DFT results

Y5Ti3N8 (R-3m, rhombohedral), ε_[1-100] = -0.8%, uniaxial by PBEsol+DMFT → largest long-lived d-shell local moment in the paramagnetic state 0.083 μ_B, max. d-shell μ_inst 1.362 μ_B, quasiparticle mass enhancement 1/Z 1.121
NbCr3C4 (Pm-3m, cubic), (001) biaxial strain, ε = -2% by PBEsol+DMFT → largest long-lived d-shell local moment in the paramagnetic state 0.712 μ_B, max. d-shell μ_inst 2.020 μ_B, quasiparticle mass enhancement 1/Z 1.730
HfTiVTe6 (P3m1, trigonal) by PBEsol+DMFT → largest long-lived d-shell local moment in the paramagnetic state 1.466 μ_B, max. d-shell μ_inst 2.294 μ_B, quasiparticle mass enhancement 1/Z 2.100
Mn2V2Se3S3 (Pm, monoclinic) by PBEsol+DMFT → largest long-lived d-shell local moment in the paramagnetic state 4.125 μ_B, max. d-shell μ_inst 4.221 μ_B
V5Ge3 (P6_3/mcm, hexagonal) by PBEsol+DMFT → largest long-lived d-shell local moment in the paramagnetic state 0.616 μ_B, max. d-shell μ_inst 2.031 μ_B, quasiparticle mass enhancement 1/Z 1.570
ErCoC (P4_2/mmc, tetragonal), ε_[100] = +1.6%, uniaxial by PBEsol+DMFT → largest long-lived d-shell local moment in the paramagnetic state 0.663 μ_B, max. d-shell μ_inst 1.555 μ_B, quasiparticle mass enhancement 1/Z 2.147
MnNi5 (Cmmm, orthorhombic) by PBEsol+DMFT → largest long-lived d-shell local moment in the paramagnetic state 3.368 μ_B, max. d-shell μ_inst 3.566 μ_B
NbMo (Pm-3m) by PBEsol+DMFT → largest long-lived d-shell local moment in the paramagnetic state 0.022 μ_B, max. d-shell μ_inst 1.750 μ_B, quasiparticle mass enhancement 1/Z 1.093
SrBiFeTiO6 (R3, rhombohedral) by PBEsol+DMFT (remark: not the ground state) → largest long-lived d-shell local moment in the paramagnetic state 4.677 μ_B, max. d-shell μ_inst 4.708 μ_B
Ta5Fe (Cmmm) by PBEsol+DMFT → largest long-lived d-shell local moment in the paramagnetic state 0.376 μ_B, max. d-shell μ_inst 1.825 μ_B, quasiparticle mass enhancement 1/Z 1.135
Mg2NiO4 (Cmmm, orthorhombic) by PBEsol+DMFT → largest long-lived d-shell local moment in the paramagnetic state 0.000 μ_B, max. d-shell μ_inst 1.175 μ_B
TiZr2C2 (Immm, orthorhombic) by PBEsol+DMFT → largest long-lived d-shell local moment in the paramagnetic state 0.090 μ_B, max. d-shell μ_inst 1.535 μ_B, quasiparticle mass enhancement 1/Z 1.074